Computed values

Compound & Space group & System & Method & Remark & Dislocation binding energy for a Fermi level 0.51 eV above the valence band maximum, positive if attractive [eV] & Dislocation binding energy for a Fermi level 2.07 eV above the valence band maximum, positive if attractive [eV] \\
\hline
CSi & No. 186 & tungsten on the silicon sublattice at the Si core of a basal 90° Shockley partial, 4H polytype, Burgers vector 1/3⟨1-100⟩, line along ⟨11-20⟩, glide plane (0001), core structure: glide set, with the single-period reconstruction, one defect per 12.3 Å of line & DFT-r2SCAN & this method missed its lab check in Si & 0.82 & 1.61 \\